r2SCAN meta-GGA run on Cu₁₈Sr₁₇NaP₁₈ (space group P3̄m1), (202̄1)-oriented surface finished: surface energy per unit area = 1.04 J m-2
r2SCAN meta-GGA run on InTi₂N (space group P6₃/mmc), (101̄0)-oriented surface finished: surface energy per unit area = 1.49 J m-2
RPBE run on Pd₁₃B₂ (space group P1̄), (101)-oriented surface finished: surface energy per unit area = 1.23 J m-2
r2SCAN meta-GGA run on Cu₂Ni₃Tb (space group P6/mmm), (101̄1)-oriented surface, ISPIN = 1 finished: surface energy per unit area = 1.96 J m-2
r2SCAN meta-GGA run on Sn₃Ti₁₂ZrO₃₂ (space group C2), (010)-oriented surface finished: surface energy per unit area = 1.27 J m-2
r²SCAN+rVV10 run on Sn₂In₂CuAgS₈ (space group C222₁), (100)-oriented surface finished: surface energy per unit area = 0.52 J m-2
r2SCAN meta-GGA run on Al2SiTe (space group Pna21), (120) surface finished: surface energy per unit area = 0.65 J m-2
r²SCAN+rVV10 run on CoHg₁₁Mg₄S₁₆ (space group I4̄2m), (101)-oriented surface (remark: perhaps lowered by a distortion) finished: surface energy per unit area = 0.66 J m-2
r²SCAN+rVV10 run on LiSn4Se5 (space group I4/m), (110) surface finished: surface energy per unit area = 0.39 J m-2
r2SCAN meta-GGA run on LiMgN (space group Pnma), (011) surface finished: surface energy per unit area = 0.95 J m-2
r2SCAN meta-GGA run on Fe4Zn5 (space group I4/mmm), (100) surface finished: surface energy per unit area = 1.56 J m-2
r²SCAN+rVV10 run on AlZn₅La₂ (space group Amm2), (113)-oriented surface finished: surface energy per unit area = 1.30 J m-2
r2SCAN meta-GGA run on TiCrAs2 (space group P-3m1), (01-11) surface finished: surface energy per unit area = 1.24 J m-2
r2SCAN meta-GGA run on Ga₂Ca₅As₆ (space group Pbam), (110)-oriented surface (remark: may be polar) finished: surface energy per unit area = 0.78 J m-2
r²SCAN+rVV10 run on InSmS₃ (space group R3c), (011̄2)-oriented surface finished: surface energy per unit area = 0.61 J m-2
DFT (PBEsol) run on AlHf₂ (space group I4/mcm), (110)-oriented surface finished: surface energy per unit area = 2.13 J m-2
r2SCAN meta-GGA run on Th3Pd2Si4 (space group C2/m), (310) surface finished: surface energy per unit area = 1.34 J m-2
r2SCAN meta-GGA run on Ca7GaRu16O48 (space group P-31m), (0001) surface finished: surface energy per unit area = 0.79 J m-2
r²SCAN+rVV10 run on Hg₃TeS₂ (space group Imm2), (010)-oriented surface finished: surface energy per unit area = 0.30 J m-2
r2SCAN meta-GGA run on Y₃Sr₂Ba₄Sb₃O₁₈ (space group P1), (114̄)-oriented surface finished: surface energy per unit area = 1.33 J m-2
r²SCAN+rVV10 run on kieserite (MgSO₄·H₂O), (111)-oriented surface finished: surface energy per unit area = 0.65 J m-2
r2SCAN meta-GGA run on PdSi₂₆C₂₇ (space group F4̄3m), (111)-oriented surface finished: surface energy per unit area = 3.42 J m-2
r2SCAN meta-GGA run on W₁₃Ta₃ (space group Amm2), (111)-oriented surface finished: surface energy per unit area = 3.41 J m-2
r2SCAN meta-GGA run on Sr2PdIn6 (space group P-3m1), (20-21) surface finished: surface energy per unit area = 0.57 J m-2
r2SCAN meta-GGA run on Zn₄Pt₄Gd₃ (space group Immm), (001)-oriented surface finished: surface energy per unit area = 1.19 J m-2
r2SCAN meta-GGA run on Ir₅FeSc₂B₂ (space group P4/mbm), (101)-oriented surface finished: surface energy per unit area = 2.64 J m-2
r2SCAN meta-GGA run on YLi₅S₄ (space group Immm), (015)-oriented surface finished: surface energy per unit area = 0.45 J m-2
r2SCAN meta-GGA run on InBe₂Hf₂ (space group P4/mbm), (310)-oriented surface finished: surface energy per unit area = 2.19 J m-2
r2SCAN meta-GGA run on Au₄Zr (space group Pnma), (101)-oriented surface finished: surface energy per unit area = 1.25 J m-2
r2SCAN meta-GGA run on Ni₈GeSi₇ (space group P1̄), (1̄11)-oriented surface, ISPIN = 1 finished: surface energy per unit area = 1.72 J m-2
r2SCAN meta-GGA run on La₃Ge₅ (space group Fdd2), (012)-oriented surface finished: surface energy per unit area = 0.85 J m-2
r²SCAN+rVV10 run on SnBa₂Te₃ (space group Pnma), (010)-oriented surface (remark: perhaps lowered by a distortion) finished: surface energy per unit area = 0.34 J m-2